Calculations on the reaction Ge-O-H* + InMe3 → Ge-O-InMe2* + CH4 (next cycle's ligand exchange; following O-H* + GeCl4 → O-GeCl3* + HCl and then O-GeCl3* + H2O → O-GeCl2(OH)* + HCl and then O-GeCl2(OH)* + H2O → O-GeCl(OH)2* + HCl and then O-GeCl(OH)2* + H2O → O-Ge(OH)3* + HCl; the grafted Ge is bonded to one O of the surface) on (101) face of α-cristobalite (SiO₂) bearing 4.9 single silanols (≡Si–OH) per square nanometre (1.63 nm² supercell) with transition-state theory on HSE06-D3(BJ)//r2SCAN+rVV10 with a CCSD(T) cluster correction (remark: r2SCAN+rVV10 missed its lab check on barriers) yield a lg(r/s⁻¹) per vacant site for reaction from the gas phase at 100 °C and 1 Torr of 2.3, a lg(r/s⁻¹) per vacant site for reaction from the gas phase at 200 °C and 1 Torr of 1.9, a lg(r/s⁻¹) per vacant site for reaction from the gas phase at 300 °C and 1 Torr of 1.7, a lg(r/s⁻¹) per vacant site for reaction from the gas phase at 400 °C and 1 Torr of 1.5, a log10(k/s⁻¹) from the adsorbed state at 100 °C of 2.7 and a log10(k/s⁻¹) from the adsorbed state at 200 °C of 4.8.